DFT results

Mo4Li2O13 [No. 2] by r2SCAN => electron effective mass along the b axis 2.1 m₀, effective mass of electrons at an angle of 6° to the crystallographic a axis 11 m₀
Ba2AgGaSe5 [Cmc21] by r²SCAN+rVV10 => electron effective mass along [100] 0.20 m₀, electron effective mass along c 1.7 m₀, electron effective mass along the b axis 4.2 m₀
Hf3CdRb2O8 [No. 160] by r2SCAN => conduction-band effective mass parallel to the ab plane 0.44 m₀, electron effective mass along c 0.58 m₀
C8H28Cu2N12O6S6 [No. 2] by r²SCAN+rVV10 => effective mass of electrons at an angle of 3° to the crystallographic a axis 49 m₀
NpAgRbBr6 [No. 163] by r²SCAN+rVV10 => conduction-band effective mass parallel to the ab plane 25 m₀, electron effective mass along c 13 m₀
ScPb2NaCl8 [No. 10] by r²SCAN+rVV10 => m_e* at 5° from [101] 0.80 m₀, m_e* at 2° from [10−1] 1.7 m₀, electron effective mass along the b axis 5.9 m₀
Ba5Bi3O [I4/mcm] by r²SCAN+rVV10 => conduction-band effective mass parallel to the ab plane 1.1 m₀, electron effective mass along c 17 m₀
InBF4 [No. 31] by r2SCAN => electron effective mass along the b axis 0.75 m₀, electron effective mass along [100] 0.98 m₀, electron effective mass along c 1.1 m₀
Bi4Ni4Hf3 [No. 121] by r2SCAN => conduction-band effective mass parallel to the ab plane 0.30 m₀, electron effective mass along c 0.86 m₀
SiO2 [Cc] by r2SCAN => effective mass of electrons at an angle of 14° to the crystallographic a axis 0.56 m₀, electron effective mass along the b axis 0.56 m₀, electron effective mass m_e* at 14° from the (001) normal 0.56 m₀ [observed: SiO2 (amorphous): electron mass = 0.5 m_e (film, tunnelling effective mass, thermally grown thin oxide, Fowler-Nordheim tunnelling)]
Mo4ErRb5O16 [No. 13] by r2SCAN => electron effective mass along c 9.2 m₀, conduction-band effective mass along the bc-plane normal 23 m₀
SnPO3F [No. 14] by r²SCAN+rVV10 => effective mass of electrons at an angle of 10° to the crystallographic a axis 0.54 m₀, electron effective mass m_e* at 10° from the (001) normal 0.75 m₀, electron effective mass along the b axis 0.77 m₀
BiBa3P [No. 14] by r²SCAN+rVV10 => m_e* at 9° from [101] 0.34 m₀, m_e* at 7° from [10−1] 0.37 m₀, electron effective mass along the b axis 0.59 m₀
AuKF6 [No. 166] by r2SCAN => conduction-band effective mass parallel to the ab plane 6.1 m₀, electron effective mass along c 2.1 m₀
C16H16CdN6O8 [No. 2] by r²SCAN+rVV10 => effective mass of electrons at an angle of 3° to the crystallographic a axis 3.4 m₀, electron effective mass at 8° from the c axis 33 m₀
RhNa2H2F8 [No. 12] by r2SCAN => electron effective mass along the b axis 36 m₀, electron effective mass m_e* at 17° from the (001) normal 47 m₀
C5H5AgClN3O3 [No. 18] by r²SCAN+rVV10 => electron effective mass along [100] 2.0 m₀, electron effective mass along c 25 m₀
VCrY2O8 [No. 22] by r²SCAN+U => electron effective mass along [100] 2.0 m₀, electron effective mass along c 2.5 m₀, electron effective mass along the b axis 5.4 m₀
AlFeBi2O6 [No. 146] by r²SCAN+U => conduction-band effective mass parallel to the ab plane 8.2 m₀, electron effective mass along c 9.7 m₀
SrMnF6 [R-3m] by r²SCAN+U => conduction-band effective mass parallel to the ab plane 5.2 m₀, electron effective mass along c 2.4 m₀
TiZn2F8 [No. 12] by r2SCAN => effective mass of electrons at an angle of 4° to the crystallographic a axis 6.9 m₀, electron effective mass along the b axis 9.2 m₀, electron effective mass m_e* at 4° from the (001) normal 11 m₀
CrAl6Sr4O16 [No. 119] by r2SCAN => conduction-band effective mass parallel to the ab plane 11 m₀, electron effective mass along c 9.5 m₀
LuLa2SbO7 [No. 74] by r2SCAN => electron effective mass along c 0.48 m₀, electron effective mass along the b axis 0.52 m₀, electron effective mass along [100] 0.58 m₀
PbPdF5 [C2/c] by r2SCAN => electron effective mass along c 0.46 m₀, conduction-band effective mass along the bc-plane normal 35 m₀